Relaxed structures from a DFT study of a free-standing 1.06 nm diameter [001] nanowire of TiSi (Pnma); 30 atoms per repeat

They can include metastable forms, forms that only their symmetry keeps from distorting, and reference structures, such as a clean host or a free molecule. Many lattices were held, and may come from another functional.

A wire (15 Si and 15 Ti atoms), relaxed in PBEsol:
30
Lattice="4.9922 0 0 0 21.8 0 0 -10.9 18.8793" pbc="T F F"
Ti 0.568 5.086 4.566
Si 3.109 5.083 5.014
Si 1.79 3.158 5.624
Si 1.806 7.014 5.62
Ti 4.392 6.778 6.527
Ti 4.403 3.371 6.582
Ti 1.828 5.091 7.445
Ti 1.956 1.743 7.627
Ti 1.934 8.558 7.617
Si 4.39 8.793 8.067
Si 4.467 1.422 8.326
Si 4.203 5.111 8.39
Si 0.686 6.847 8.919
Si 0.681 3.368 8.955
Si 0.691 10.53 8.984
Ti 3.099 3.272 9.742
Ti 3.11 10.214 9.665
Ti 3.12 6.975 9.754
Ti 0.582 1.639 10.717
Ti 0.636 8.601 10.677
Ti 0.601 5.116 10.784
Si 3.109 1.353 11.472
Si 3.09 5.114 11.521
Si 3.235 8.807 11.656
Si 1.826 3.139 12.317
Si 1.815 7.051 12.332
Ti 4.362 3.394 12.815
Ti 4.376 6.753 12.896
Ti 1.824 5.081 13.894
Si 4.327 5.038 14.683

A wire (15 Si and 15 Ti atoms), relaxed in r2SCAN:
30
Lattice="4.9922 0 0 0 21.8 0 0 -10.9 18.8793" pbc="T F F"
Ti 0.577 5.094 4.503
Si 3.125 5.092 4.963
Si 1.808 3.156 5.556
Si 1.823 7.024 5.573
Ti 4.424 3.363 6.548
Ti 4.408 6.786 6.507
Ti 1.833 5.085 7.413
Ti 1.961 1.734 7.561
Ti 1.933 8.572 7.585
Si 4.391 8.801 8.068
Si 4.48 1.4 8.296
Si 4.214 5.099 8.382
Si 0.689 3.344 8.944
Si 0.686 6.846 8.911
Si 0.675 10.55 8.975
Ti 3.101 10.232 9.675
Ti 3.106 3.247 9.758
Ti 3.124 6.968 9.762
Ti 0.559 1.62 10.739
Ti 0.634 8.614 10.68
Ti 0.593 5.107 10.787
Si 3.09 1.349 11.546
Si 3.081 5.112 11.551
Si 3.227 8.816 11.678
Si 1.813 3.137 12.345
Si 1.812 7.058 12.35
Ti 4.351 3.4 12.886
Ti 4.37 6.756 12.949
Ti 1.812 5.086 13.935
Si 4.316 5.053 14.762

A wire (15 Si and 15 Ti atoms, net moment 3.2 μB), relaxed in r2SCAN:
30
Lattice="4.9922 0 0 0 21.8 0 0 -10.9 18.8793" pbc="T F F"
Ti 0.572 5.103 4.487
Si 3.09 5.087 4.955
Si 1.823 3.151 5.566
Si 1.847 7.03 5.582
Ti 4.432 3.383 6.545
Ti 4.411 6.777 6.501
Ti 1.834 5.088 7.424
Ti 1.966 1.735 7.573
Ti 1.935 8.573 7.593
Si 4.391 8.793 8.068
Si 4.483 1.402 8.285
Si 4.212 5.1 8.385
Si 0.686 3.346 8.946
Si 0.685 6.845 8.914
Si 0.666 10.551 8.973
Ti 3.096 10.228 9.667
Ti 3.104 3.239 9.754
Ti 3.121 6.972 9.761
Ti 0.566 1.617 10.737
Ti 0.637 8.619 10.683
Ti 0.588 5.108 10.788
Si 3.078 5.108 11.54
Si 3.098 1.347 11.55
Si 3.232 8.817 11.685
Si 1.819 3.129 12.338
Si 1.816 7.06 12.335
Ti 4.358 3.415 12.885
Ti 4.374 6.738 12.946
Ti 1.799 5.091 13.935
Si 4.297 5.048 14.787
